With r²SCAN+rVV10 with HSE06 band edges, we obtain for the V_Si defect in ordered CdSn0.5Si0.5As2 (I-4, No. 82) a transition level above valence band (+2/0) of 0.04 eV and a transition level below conduction band (+2/0) of 0.87 eV. Calculations on the Nb_i defect in NbSbO4 (Pna21, No. 33) with DD-RSH-CAM yield a transition level above valence band (+5/+4) of 2.90 eV, a transition level below conduction band (+5/+4) of 1.40 eV, a transition level above valence band (+4/0) of 3.05 eV, a transition level below conduction band (+4/0) of 1.25 eV, a transition level above valence band (0/-1) of 3.52 eV and a transition level below conduction band (0/-1) of 0.77 eV.